Calculated properties

When Zr2VS4Se2 (space group P3m1) (at 6 GPa) is calculated with PBEsol+DMFT, the theoretical energy gap is 0.00 eV.
When La2PdNiSb2 (space group P-6m2) is calculated with PBEsol+DMFT, the theoretical energy gap is 0.00 eV.